Simulation summary

We ran r2SCAN on rubidium tetrafluoroberyllate (space group Pnma, no. 62) and found that its effective hole mass parallel to a is 12 m_e and its hole effective mass along b is 31 m_e.
When Ca3Al2(SeO3)6 (space group R-3c) is calculated with r2SCAN, the valence-band hole effective mass within the ab plane is 12 m_e and the effective mass of holes in the c direction is 18 m_e.
We ran r2SCAN+rVV10 on Rb2GeP2 (space group Ibam) and found that its effective mass of holes in the c direction is 0.58 m_e, its hole effective mass along b is 1.6 m_e and its effective hole mass parallel to a is 3.1 m_e.
When Zn2MnTeO6 (space group C2/c, no. 15) is calculated with r2SCAN+U, the hole effective mass along b is 1.6 m_e, the m_h* at 4° from [10−1] is 4.8 m_e and the m_h* at 28° from [101] is 14 m_e.
When MnVSbO6 (space group Pbcn, no. 60) is calculated with r2SCAN+U, the effective hole mass parallel to a is 1.4 m_e and the effective mass of holes in the c direction is 2.0 m_e.
We ran r2SCAN on RuTeSe (space group Fdd2) and found that its effective hole mass parallel to a is 0.38 m_e, its effective mass of holes in the c direction is 0.82 m_e and its hole effective mass along b is 1.0 m_e.
When NaBa4Ge3S10Cl (space group P63) is calculated with r2SCAN+rVV10, the valence-band hole effective mass within the ab plane is 3.8 m_e and the effective mass of holes in the c direction is 10 m_e.
We ran r2SCAN+U+rVV10 on V2O3(OH)2 (space group C2/m, no. 12) and found that its hole effective mass along b is 1.6 m_e and its effective mass of holes in the c direction is 4.9 m_e.
We ran r2SCAN+rVV10 on RbCu2BrCl2 (space group P21/m, no. 11) and found that its effective mass of holes in the c direction is 4.5 m_e and its hole effective mass along b is 19 m_e.
When SrMnPu2N4 (space group Cmcm) is calculated with r2SCAN, the hole effective mass along b is 4.8 m_e, the effective mass of holes in the c direction is 7.0 m_e and the effective hole mass parallel to a is 13 m_e.
When CsCu2F7 (space group C2/c, no. 15) is calculated with r2SCAN, the hole effective mass along b is 7.3 m_e, the m_h* (2° from c) is 8.6 m_e and the m_h* (2° from a*) is 14 m_e.
When RbNaV2O6 (space group C2/c, no. 15) is calculated with r2SCAN, the hole effective mass at 6° from the a axis is 9.2 m_e and the hole effective mass at 6° from the normal to the ab plane is 34 m_e.
We ran r2SCAN on Ag3Cu2PuO6 (space group C2/m) and found that its hole effective mass at 7° from the a axis is 3.1 m_e, its hole effective mass along b is 3.7 m_e and its hole effective mass at 7° from the normal to the ab plane is 11 m_e.
We ran r2SCAN on Cu2NpSb2O4Se2 (space group C2/m, no. 12) and found that its hole effective mass along b is 0.69 m_e, its hole effective mass at 6° from the a axis is 2.6 m_e and its hole effective mass at 6° from the normal to the ab plane is 12 m_e.
When C5H5ClCuN2O3 (space group C2/c, no. 15) is calculated with r2SCAN+rVV10, the hole effective mass along b is 10 m_e and the hole effective mass at 2° from the normal to the ab plane is 26 m_e.
When BaTm2O4 (space group Pnma, no. 62) is calculated with r2SCAN, the effective mass of holes in the c direction is 2.0 m_e, the hole effective mass along b is 2.2 m_e and the effective hole mass parallel to a is 5.9 m_e.
We ran r2SCAN on GaGeV8S16 (space group P-4m2) and found that its valence-band hole effective mass within the ab plane is 3.9 m_e and its effective mass of holes in the c direction is 9.2 m_e.
We ran r2SCAN+rVV10 on RaHgO2 (space group R-3m, no. 166) and found that its valence-band hole effective mass within the ab plane is 2.2 m_e and its effective mass of holes in the c direction is 1.0 m_e.
When CoMn3O8 (space group R-3m) is calculated with r2SCAN+U+rVV10, the valence-band hole effective mass within the ab plane is 2.9 m_e and the effective mass of holes in the c direction is 10 m_e.
We ran r2SCAN on TbCuS2 (space group P21/c, no. 14) and found that its m_h* at 6° from [101] is 0.39 m_e, its m_h* at 9° from [10−1] is 1.3 m_e and its hole effective mass along b is 1.6 m_e.
When Ba2MgO3 (space group C2/c, no. 15) is calculated with r2SCAN, the m_h* (⊥ ab plane) is 2.1 m_e, the hole effective mass along b is 5.2 m_e and the effective hole mass parallel to a is 6.2 m_e.
When Ba4VN4 (space group P-1, no. 2) is calculated with r2SCAN, the hole mass m_h at 16° off the b-axis is 0.44 m_e, the m_h* at 15° from [1−11] is 2.5 m_e and the m_h* (22° from a*) is 4.2 m_e.
We ran r2SCAN on RbZn4As2P (space group P4/mmm, no. 123) and found that its valence-band hole effective mass within the ab plane is 0.35 m_e and its effective mass of holes in the c direction is 14 m_e.
We ran r2SCAN on calcium ferrite-type MgAl2O4 (space group Pnma) and found that its effective hole mass parallel to a is 1.9 m_e, its hole effective mass along b is 4.0 m_e and its effective mass of holes in the c direction is 12 m_e.